DFT results

According to r²SCAN, Ca migration by the vacancy mechanism in Ta (Im-3m) (on Ta's site, paired with a vacancy of Ta) (remark: this method missed its lab check on differences between solutes; may not be converged with the cell's size) has a Q with thermal equilibrium vacancies of 3.09 eV and an extrinsic diffusion activation energy (fixed vacancy concentration) of -0.07 eV.
At the r²SCAN level, Fe migration by the vacancy mechanism in RhAl (Pm-3m) (on Al's site, paired with a vacancy of Al, rich limits set by the pure elements or spontaneous vacancies, ignoring other compounds) (remark: this method missed its lab check; diffusion in real samples may be far faster) shows a diffusion activation energy at the equilibrium vacancy concentration under Rh-rich conditions of 2.60 eV and a diffusion activation energy at the equilibrium vacancy concentration under Al-rich conditions of 4.38 eV.
At the optB86b-vdW on r2SCAN geometries level, Fe diffusion via vacancies in dinickel silicide (Pnma) (at a Ni lattice site with a paired Ni vacancy, cell axes ordered b < a < c, rich limits bounded by the pure elements or by spontaneously forming vacancies, no competing compounds included) (remark: the same calculation in r2SCAN missed its lab check; diffusion in real samples may be far faster) shows a diffusion activation energy at the equilibrium vacancy concentration under Ni-rich conditions of 2.40 eV and a diffusion activation energy at the equilibrium vacancy concentration under Si-rich conditions of 1.60 eV.
At the RPBE on r2SCAN geometries level, Ga migration by the vacancy mechanism in Ti2N (P42/mnm) (on Ti's site, paired with a vacancy of Ti, rich limits set by the pure elements or spontaneous vacancies, ignoring other compounds) (remark: the same calculation in r2SCAN missed its lab check; diffusion in real samples may be far faster) shows a diffusion activation energy at the equilibrium vacancy concentration under Ti-rich conditions of 5.22 eV and a diffusion activation energy at the equilibrium vacancy concentration under N-rich conditions of 3.45 eV.
At the RPBE on r2SCAN geometries level, Ni diffusion via vacancies in titanium disilicide (Cmcm) (on the Ti site, paired with a V_Ti, axes a < c < b, rich limits from the pure elements or spontaneous vacancy formation, competing phases ignored) (remark: the same calculation in r2SCAN missed its lab check; diffusion in real samples may be far faster) shows a diffusion activation energy at the equilibrium vacancy concentration under Ti-rich conditions of 5.84 eV and a diffusion activation energy at the equilibrium vacancy concentration under Si-rich conditions of 4.46 eV.
According to optB86b-vdW on r2SCAN geometries, Au diffusion via vacancies in niobium(III) nitride (P-6m2) (Nb-site species + V_Nb pair, chemical-potential range cut off by elemental precipitation or spontaneous vacancies, stability against other compounds not imposed) (remark: the same calculation in r2SCAN missed its lab check; diffusion in real samples may be far faster) has a diffusion activation energy at the equilibrium vacancy concentration under Nb-rich conditions of 5.88 eV and a diffusion activation energy at the equilibrium vacancy concentration under N-rich conditions of 3.21 eV.
At the r²SCAN level, Zn diffusion via vacancies in tantalum heminitride (P-31m) (Ta-site species + V_Ta pair, chemical-potential range cut off by elemental precipitation or spontaneous vacancies, stability against other compounds not imposed) (remark: this method missed its lab check; diffusion in real samples may be far faster) shows a diffusion activation energy at the equilibrium vacancy concentration under Ta-rich conditions of 5.93 eV and a diffusion activation energy at the equilibrium vacancy concentration under N-rich conditions of 4.39 eV.
At the RPBE on r2SCAN geometries level, Mo diffusion via vacancies in iridium(IV) oxide (P4_2/mnm) (Ir-site species + V_Ir pair, chemical-potential range cut off by elemental precipitation or spontaneous vacancies, stability against other compounds not imposed) (remark: the same calculation in r2SCAN missed its lab check; a lower path may be missing; diffusion in real samples may be far faster) shows a diffusion activation energy at the equilibrium vacancy concentration under Ir-rich conditions of 5.50 eV and a diffusion activation energy at the equilibrium vacancy concentration under O-rich conditions of 3.68 eV.
At the RPBE on r2SCAN geometries level, Sc diffusion via vacancies in zirconium boride (P6/mmm) (Zr-site species + V_Zr pair, chemical-potential range cut off by elemental precipitation or spontaneous vacancies, stability against other compounds not imposed) (remark: the same calculation in r2SCAN missed its lab check; may not be converged with the cell's size; diffusion in real samples may be far faster) shows a diffusion activation energy at the equilibrium vacancy concentration under Zr-rich conditions of 10.91 eV and a diffusion activation energy at the equilibrium vacancy concentration under B-rich conditions of 7.92 eV.
At the optB86b-vdW on r2SCAN geometries level, Cd diffusion via vacancies in tantalum(IV) carbide (Fm-3m) (C-site species + V_C pair, chemical-potential range cut off by elemental precipitation or spontaneous vacancies, stability against other compounds not imposed) (remark: the same calculation in r2SCAN missed its lab check; diffusion in real samples may be far faster) shows a diffusion activation energy at the equilibrium vacancy concentration under Ta-rich conditions of 3.03 eV and a diffusion activation energy at the equilibrium vacancy concentration under C-rich conditions of 3.62 eV.
According to RPBE on r2SCAN geometries, Ir diffusion via vacancies in titanium monosilicide (Pnma) (replacing silicon, paired with a silicon vacancy, axes b < c < a, rich limits from the pure elements or spontaneous vacancy formation, competing compounds not considered) (remark: the same calculation in r2SCAN missed its lab check; an upper bound; diffusion in real samples may be far faster) has a diffusion activation energy at the equilibrium vacancy concentration under Ti-rich conditions of 3.45 eV and a diffusion activation energy at the equilibrium vacancy concentration under Si-rich conditions of 4.93 eV.
At the PBEsol on r2SCAN geometries level, Pd diffusion via vacancies in ruthenium monosilicide (Pm-3m) (Ru-site species + V_Ru pair, chemical-potential range cut off by elemental precipitation or spontaneous vacancies, stability against other compounds not imposed) (remark: the same calculation in r2SCAN missed its lab check; may not be converged with the cell's size; an upper bound; diffusion in real samples may be far faster) shows a diffusion activation energy at the equilibrium vacancy concentration under Ru-rich conditions of 5.05 eV and a diffusion activation energy at the equilibrium vacancy concentration under Si-rich conditions of 4.13 eV.